First-principles data

monoclinic Sr$_2$LuInTe$_4$ (space group P2/m, No. 10), at 1 GPa; r2SCAN meta-GGA; first-shell In bond distance (max.): 3.268 angstrom; dilatation ΔV/V: -2.544 %
GeSiO4 (space group C2221), +1.5% biaxial strain in the (010) plane; HSE06@PBE; theoretical min. direct gap: 6.312 eV